DFT results

* Li5CuCo3Si3O12 [Pc], (010) face: the study of adsorption in HSE06 (starting from r2SCAN's structures) E_ads of CO (HSE06) -1.11 eV, E_ads of H2O (HSE06) -0.67 eV, HSE06 adsorption energy difference (CO minus H2O) -0.44 eV
* W9S17 [C2/m], (001) face, slab: large: the study of adsorption in HSE06 (starting from r2SCAN+rVV10's structures) E_ads of CO (HSE06) -0.49 eV
* CuGaSiTe4 [I-4], (100) surface, slab: large: the study of adsorption in HSE06 (starting from r2SCAN's structures) E_ads of CO (HSE06) -0.59 eV
* NiCoCrNbO6 [R-3], (0001) face: the study of adsorption in HSE06 (starting from r2SCAN+rVV10's structures) E_ads of CO (HSE06) -0.39 eV
* Al2WO6 [P42/mnm], (110) face, slab: large: the study of adsorption in HSE06 (starting from r2SCAN's structures) E_ads of CO (HSE06) -0.40 eV
* Cu2BeSiS4 [I-42m], (102) face, slab: large: the study of adsorption in HSE06 (starting from r2SCAN's structures) E_ads of CO (HSE06) -0.54 eV
* Ag2MnWO6 [P-31c], (0001) face, slab: large: the study of adsorption in HSE06 (starting from r2SCAN's structures) E_ads of CO (HSE06) -0.70 eV
* ReCl3 [P21/m], (10-1) face, slab: large: the study of adsorption in HSE06 (starting from r2SCAN+rVV10's structures) E_ads of CO (HSE06) -0.23 eV
* PtAl3 [Cmcm], (021) face: the study of adsorption in HSE06 (starting from r2SCAN's structures) E_ads of CO (HSE06) -0.49 eV
* alpha-NiMoO4 [C2/m], (110) surface, slab: large: the study of adsorption in HSE06 (starting from r2SCAN+rVV10's structures) E_ads of CO (HSE06) -0.33 eV
* Ag2Mn(CO3)2 [R-3], (0001) face, slab: large: the study of adsorption in HSE06 (starting from r2SCAN's structures) E_ads of CO (HSE06) -0.56 eV
* LiBaP [P63/mmc], (10-11) surface, slab: large: the study of adsorption in HSE06 (starting from r2SCAN's structures) E_ads of CO (HSE06) -0.81 eV
* cubic ZnTe, (110) face, slab: large: the study of adsorption in HSE06 (starting from r2SCAN+rVV10's structures) E_ads of CO (HSE06) -0.18 eV
* Li2ZrSnS4 [P2/c], (121) face, slab: large: the study of adsorption in HSE06 (starting from r2SCAN+D3's structures) E_ads of CO (HSE06) -0.46 eV
* KBa2Ta2VO9 [P-3m1], (01-12) face, slab: large: the study of adsorption in HSE06 (starting from r2SCAN's structures) E_ads of CO (HSE06) -0.39 eV
* Ca2HfP2Se [P-3m1], (01-12) face, slab: large: the study of adsorption in HSE06 (starting from r2SCAN's structures) E_ads of CO (HSE06) -0.68 eV
* Sc2S3 [Fddd], (100) face: the study of adsorption in HSE06 (starting from r2SCAN's structures) E_ads of CO (HSE06) -0.44 eV
* delafossite AgFeO2 [R-3m], (01-12) surface, slab: large: the study of adsorption in HSE06 (starting from r2SCAN's structures) E_ads of CO (HSE06) -0.01 eV
* KBa4LaIn4O12 [Cmmm], (010) surface, slab: large: the study of adsorption in HSE06 (starting from r2SCAN's structures) E_ads of CO (HSE06) -0.63 eV
* CsCuHfSe3 [Pnma], (100) surface: the study of adsorption in HSE06 (starting from r2SCAN+rVV10's structures) E_ads of CO (HSE06) -0.11 eV
* Ca2BeZn3P4 [P21/m], (001) face: the study of adsorption in HSE06 (starting from r2SCAN's structures) E_ads of CO (HSE06) -0.63 eV
* CuGaSiTe2Se2 [C2], (100) surface, slab: large: the study of adsorption in HSE06 (starting from r2SCAN+rVV10's structures) E_ads of CO (HSE06) -0.56 eV
* Cu2BeSiSe2S2 [Pc], (010) surface: the study of adsorption in HSE06 (starting from r2SCAN's structures) E_ads of CO (HSE06) -0.50 eV
* LiInHfS4 [P4122], (110) face, slab: large: the study of adsorption in HSE06 (starting from r2SCAN+rVV10's structures) E_ads of CO (HSE06) -0.55 eV
* Cu2CdSnSe2S2 [C2], (100) face: the study of adsorption in HSE06 (starting from r2SCAN's structures) E_ads of CO (HSE06) -0.36 eV
* NiPtSiP2Se [Pca21], (010) face, slab: large: the study of adsorption in HSE06 (starting from r2SCAN+rVV10's structures) E_ads of CO (HSE06) -1.27 eV
* Be2Ge2AsP3 [C2], (30-1) face: the study of adsorption in HSE06 (starting from r2SCAN's structures) E_ads of CO (HSE06) -0.73 eV
* Ni5OF8 [P-1], (10-3) face, slab: large: the study of adsorption in HSE06 (starting from r2SCAN's structures) E_ads of CO (HSE06) -0.77 eV